[r2SCAN+rVV10//rev-vdW-DF2] an adlayer of P(CH3)3 on Al/Cu-terminated θ-CuAl2(101), 1.41 nm² cell (remark: not checked against measurements): average binding energy per adsorbate at 0.7 per nm², with negative meaning bound = -1.40 eV, average binding energy per adsorbate at 1.4 per nm², with negative meaning bound = -1.34 eV, average binding energy per adsorbate at 2.1 per nm², with negative meaning bound = -1.25 eV, average binding energy per adsorbate at 2.8 per nm², with negative meaning bound = -1.14 eV
[DD-PBE0 on HSE06 geometries] β-Si3N4 in P63/m, Cd on Si's site, charge -1, spin 1/2, about Cs symmetry: summed spin population Σρ(Cd) = 0.01 electrons, summed spin population Σρ(N) = 0.98 electrons, summed spin population Σρ(Si) = 0.01 electrons
[r2SCAN+rVV10 with HSE06 band edges] 3R-MoS2 in R3m, Ce on Mo's site (remark: such peaks were too low in GaN; not checked against measurements): peak photon energy emitted if electron capture by the -1 charge state is radiative = 0.87 eV
[DFT (r2SCAN)] amorphous Ga-Zn-O with Ga:Zn = 5:1, O atom (bonded to 2 Ga and 1 Zn; 2.89 Å from the defect) at an O vacancy (charge +2; the missing O was bonded to 3 Ga; nearest metals Ga at 2.0 Å, Ga at 2.1 Å, Ga at 2.7 Å, Ga at 2.9 Å and Ga at 3.3 Å) (remark: such values missed their lab check; a learned potential made the glass; includes a lasting rearrangement of the glass): ¹⁷O QCC (C_Q) = 6.07 MHz, ηQ = 0.59
[HSE06 (relaxed in HSE06)] interstitial H in amorphous In-Sn-Zn oxide (In:Sn:Zn = 1:1:1), Fermi level at the conduction band minimum, against ½H2 (remark: a learned potential made the glass; not checked against measurements; some of its traps are shallow in r2SCAN, and may ionise in a larger cell): SD of E_form over sites (charge state -1) = 0.48 eV
[r2SCAN with a full core hole] low-density non-crystalline InGaZnO4 (mass density 5.24 g/cm³), O atom (neighbours Ga at 1.75 Å (which has 3 O), Ga at 1.90 Å (4 O), Zn at 1.96 Å (4 O); 2.95 Å from the defect) at an O vacancy (charge +2; the missing O was bonded to 2 In and 1 Ga; nearest metals In at 2.4 Å, Ga at 2.5 Å, In at 2.6 Å, Ga at 3.2 Å and In at 3.4 Å), 1 eV smearing, energy calibration from the experimental ZnO peak position (remark: not checked against measurements; a learned potential made the glass): O K-edge XANES peak height (absolute cross section, peak 1 of 4) = 0.51 Mb, σ_peak (O K-edge, 2nd of 4 peaks) = 0.78 Mb, O K-edge NEXAFS cross section at the 3rd of 4 maxima = 0.71 Mb, photoabsorption cross-section σ at O K-edge peak 4 of 4 = 1.04 Mb
[HSE06 on r2SCAN geometries] amorphous In-Ga-Zn oxide (In:Ga:Zn = 10:1:1), In atom (bonded to 5 O; 2.87 Å from the defect) at an O vacancy (charge 0; the missing O was bonded to 3 In and 1 Zn; nearest metals In at 2.1 Å, In at 2.1 Å, Zn at 2.6 Å, In at 2.9 Å and Zn at 3.7 Å) (remark: such values missed their lab check, which had only other elements; a learned potential made the glass): indium-115 quadrupolar coupling C_Q = -388 MHz
[rev-vdW-DF2//r2SCAN+rVV10] rearranged hydroxylated (OH-terminated) hexagonal La2O3(0001) surface at an adsorbed HCl coverage of 3.3 nm⁻², removal of one surface atom as H2O(g), 1.20 nm² slab cell (remark: not checked against measurements; a rebuilt layer, which a real surface needn't reach; an upper bound): ΔE_rem (minimum over sites found, any ligands supplied by the surface) = 1.71 eV
[HSE06//r2SCAN+rVV10] a rearranged form of fluorinated monoclinic HfO2(-111), with F, after adsorbing 4.6 HF per nm², 1.31 nm² cell (remark: a rebuilt layer, which a real surface needn't reach): highest occupied state of the slab's upper half relative to the vacuum level = -9.77 eV, conduction band minimum of the slab's upper half relative to vacuum = -3.01 eV
[BEEF-vdW on rescaled rev-vdW-DF2 geometries] adatom of boron on the CoAl(110) surface terminated by a mixed aluminum–cobalt layer, B at its most stable site, 1.5 atoms/nm² (remark: the same calculation in rev-vdW-DF2 missed its lab check on pure metals): energy change on dissociating gaseous BH3 into one B adatom and 3/2 H2(g) (negative if energy is released) = -0.68 eV
[DFT (r2SCAN)] interfacial Ti in the Ir(111)/N-TaN(0001) coincidence interface (N-terminated TaN, WC structure type), area per solute 1.02 nm², supercell with 16:13 surface cells, rotation angle 13.9°, in-plane strains in TaN of 2.7% and 2.7% (remark: this method missed its lab check; an idealized interface, with no sites tried inside the TaN; the fracture surfaces are metastable): Rice-Wang strengthening energy per solute atom (positive = strengthening, negative = embrittling), solute remaining on the Ir surface = 0.21 eV, change in ideal work of separation per area, solute remaining on the Ir surface = 0.03 J/m^2
[r2SCAN+rVV10//rev-vdW-DF2] the reaction CH3CH(CH3)O* → CH3CHCH3* + O* on N/Ti-terminated TiN(100) (remark: the same calculation in rev-vdW-DF2 missed its lab check): activation energy from the adsorbed reactant = 1.75 eV
[HSE06 on r2SCAN geometries] amorphous In-Ga-O with In:Ga = 2:1, O atom (bonded to 4 In; 2.94 Å from the defect) at interstitial H (charge +1; as a hydroxyl; nearest metals In at 2.3 Å, In at 2.6 Å, In at 2.7 Å, In at 2.7 Å and Ga at 3.0 Å) (remark: such values missed their lab check; a learned potential made the glass; the sign means little, as η is near 1): ¹⁷O QCC (C_Q) = -1.86 MHz
[r2SCAN+rVV10] ZrO2(001) (monoclinic, hydroxylated, bridging OH at 7.5 nm⁻²), surface O atom (bonded to 2 Zr, and to Hf of the adsorbate; 0.8 Å below the adsorbate-free surface's top heavy atom; one of 2 alike) beside the adsorbed product of the step O-HfCl3* + H2O → O-HfCl2(OH)* + HCl (earlier: HfCl4 binds at O-H and loses Cl as HCl), θ = 0.93 nm⁻² (remark: the product may have lower forms): O-Zr bond length (min) = 2.08 angstrom, O-Zr bond length (max) = 2.10 angstrom, distance from surface O to the bonded Hf atom of the adsorbate = 2.11 angstrom
[r2SCAN molecular dynamics] reconstructed variant of F-bearing amorphous Al2O3, one impact of a neutral 50 eV Ar atom, impact along the surface normal, aimed at 0.1 Å from the centre of the broadest gap between the top-lying atoms, b = 0.39 Å relative to Al 1.4 Å below the top and b = 1.55 Å relative to O 0.9 Å below the top, slab at 0 K, depths from the host's highest atom, sign negative above it (remark: one trajectory, not a mean; a learned potential made the glass): ΔE_pot(t = 33.1 fs) = 17.54 eV, ΔE_pot(t = 52.9 fs) = 26.64 eV, ΔE_pot(t = 102.1 fs) = 27.34 eV, ΔE_pot(t = 124.8 fs) = 24.23 eV, ΔE_pot(t = 146.2 fs) = 22.78 eV, ΔE_pot(t = 187.4 fs) = 21.22 eV
[hybrid DFT (HSE06)] 4H-SiC in P63mc, vanadium (V, which isn't a vacancy) on Si's site next to interstitial F, in its lowest form at each charge (remark: not checked against measurements): relaxation volume of the defect with charge -1, electron chemical potential at the VBM = 12.2 Å³, relaxation volume in charge state -1 with the Fermi level at the conduction band minimum = 11.9 Å³, formation energy shift per percent of tensile biaxial (001) strain, q = -1, at EF = EV = -293 meV/%, strain derivative of the defect formation energy for uniaxial stress along [100] (tensile strain positive), charge state -1, EF at the VBM, minimum over defect orientations = -126 meV/%, max. dE_f/dε over orientations (uniaxial stress ∥ [100], tensile ε > 0, q = -1, EF = E_VBM) = -96 meV/%